Within TASK on r2SCAN+rVV10 geometries, a ferroelectric Pca2_1 Hf0.5Zr0.5O2(001) film sandwiched between N-terminated TiN(111) electrodes under short-circuit conditions (8 cation planes thick, ordered alloy, rock-salt TiN strained to fit the film, abrupt single-domain model, polarization counted from cubic fluorite, with 1/2 O added for each outermost cation at its top interface, at the top electrode) (remark: the same calculation in r2SCAN+rVV10 missed its lab check; an electrode reconstructed; includes any change in the interface's bonding) is found to have an n-type SBH difference between polarization states (away from minus toward the electrode) of 0.54 eV.
a ferroelectric Pca2_1 Hf0.5Zr0.5O2(111) film sandwiched between Ru(0001) electrodes under short-circuit conditions (6 cation planes thick, ordered alloy, hcp Ru strained to fit the film, abrupt single-domain model, polarization counted from cubic fluorite, with V in place of all the outermost cations and 1/2 O added for each outermost cation at its top interface, at the top electrode) was studied in spin-polarized r2SCAN+rVV10 on geometries relaxed without spin (remark: the same calculation in r2SCAN+rVV10 missed its lab check; sensitive to spin; includes any change in the interface's bonding), where its n-type SBH difference between polarization states (away from minus toward the electrode) equals -0.76 eV.